DFT results

compound; system; theory; remark; result
N-for-O substitution in amorphous In-Ga oxide with 2 In to every 1 Ga; at an O site originally bonded to Ga at 1.85 Å, In at 2.17 Å, In at 2.18 Å, Ga at 2.23 Å, Fermi level at the conduction band minimum, against ½N2 and ½O2; HSE06 hybrid DFT; "a learned potential made the glass; not checked against measurements, and a related check on crystals missed; one site in one model"; "formation energy in charge state +1 5.19 eV; formation energy in charge state -1 3.95 eV"
[VO3(OH)]2- (solvent: water); tetrahedral, singlet; ωB97M-V/SMD//B3LYP-D4 with no outer waters; -; "minimum Wiberg index of the V=O bonds 1.43; V–O(oxo) Wiberg bond order (max.) 1.46; vanadium–hydroxo Wiberg bond order (WBO) 0.64"
polar orthorhombic (Pca21) ZrO2 with Nb on 6.25% of the cation sites and N on 3.12% of the anion sites; stress-free, one quasi-random Zr30Nb2O62N2 cell, single domain, axis 1 the long one and 3 along the polarization as counted from fluorite; HSE06 hybrid DFT; not checked against measurements; "elastic stiffness constant C44 89 GPa; elastic stiffness constant C55 79 GPa; elastic stiffness constant C66 117 GPa"
Al(hfac)(CH3)2 adsorbed on Cu(111); hfac: hexafluoroacetylacetonate; optB88-vdW//rev-vdW-DF2; the same calculation in rev-vdW-DF2 missed its lab check on binding energies; "adsorption free energy in the harmonic approximation at 200 °C and 10 Pa 0.53 eV; adsorption free energy in the harmonic approximation at 300 °C and 10 Pa 0.80 eV; adsorption free energy in the harmonic approximation at 400 °C and 10 Pa 1.07 eV"